Calculated properties

DFT-r2SCAN predicts that Th$_6$TcIn$_2$ [P$\bar{6}$2m] has a computed band gap with spin-orbit coupling of 0.00 eV.